Calculated properties

fcc cobalt, no spin by LDA => total density of states (TDOS) at EF 1.932 states/eV per atom, average vF 3.514 10⁵ m/s, energy relative to the ferromagnetically initialized state 102.3 meV per Co atom
LaYAl2O6 (R32), +3.6% uniaxial strain along [11-20], other dimensions held by r2SCAN+D3(BJ) => stress along the uniaxial loading direction (positive for tension) 12.42 GPa
Sn3Ge5Si4 (P3m1, #156) by PBEsol => V/N 24.5 A^3/atom
InAl5N5As (P3m1) by r2SCAN => mean density of states in a window of roughly ±0.4 eV centred on EF 0.089 states/eV per atom